We ran hybrid DFT (HSE06) on CaMgTe2 in P-4m2 (remark: doubtful: it includes the strain energy of another functional's geometry) and found that its formation energy referenced to the F-43m phases of MgTe and CaTe is 25.58 meV/atom.